When the second intermediate in the aqueous oxidation of the In-As bond of In(OH)2(H2O)-AsH2 (a cluster model of InAs) by H2O2 with H3O⁺ (3 further explicit waters, etchant at 1 mol/L, its parts already together, multistep oxidation; at this point: with the bond whole and a new group other than water on the metal after the oxidant has split) is calculated with B3LYP-D4/C-PCM, the In-As distance (bond to the leaving group) is 2.788 Å.